First-principles data

## Pb5MgS4Se2 (Amm2)
rev-vdW-DF2 results
remark: doubtful
electron effective mass: 0.53 m_e

## LaTaO4 (P-4m2)
GW (G₀W₀@PBE) results
calculated smallest direct gap: 3.855 eV

## ordered NiSi0.25Ge0.75 (Pm), (001) plane strained biaxially by +2%
PBE results
volume: 13.6 Å³/atom

## ordered AlP0.5As0.5 (Cm), at 3 gigapascals
PBEsol results
volume: 21.0 Å³/atom